DFT results

Within r2SCAN+rVV10, a surface N atom (bonded to 2 H and Si, and to Hf of the adsorbate; 0.2 Å above the adsorbate-free surface's top heavy atom) beside the adsorbed product of the step N-H* + Hf(NEt2)4 → N-Hf(NEt2)3* + HNEt2 on β-Si3N4(0001) with 6.0 NH2 and 6.0 NH per nm² (coverage 0.67 per nm²) (remark: the product may have lower forms) is found to have a shortest bond length N-H of 1.01 Å, a longest bond length N-H of 1.02 Å, a bond length N-Si of 1.76 Å and a bond length N-Hf (to the adsorbate) of 2.73 Å.